{"formula": "NH2NH* on Mo(110) at an acac precoverage of 2.3 nm⁻²", "case": "1.75 nm² cell, acac: acetylacetonate", "xc": "optB88-vdW//rev-vdW-DF2", "remark": "the same calculation in rev-vdW-DF2 missed its lab check on clean surfaces; the layer has a lower arrangement that the search missed; the clean surface's cell may differ in width", "change in adsorption energy relative to the clean surface (positive = weaker binding) [eV]": 0.50}